crystal; system; functional; mean Hf-O bond length between it and the substrate before the kick [Å]; pre-kick Hf-F surface-attachment bond length [Å]; Bader charge on the kicked Hf atom before the kick [e]; mean partial charge from Bader analysis on the fluorine attached to it before momentum transfer [e]; mean partial charge from Bader analysis on the oxygen attached to it before momentum transfer [e]
(-111) surface of monoclinic HfO2, originally clean, then dosed with 0.8 HF per nm²; recoil ejection of Hf from the surface, Hf given momentum along the outward surface normal, 6 Hf-O and 1 Hf-F bonds to the rest of the surface, Δz = 1.71 Å below the highest atom, 1.31 nm² cell, 0 K; r2SCAN; 2.17; 2.15; 2.69; -0.76; -1.30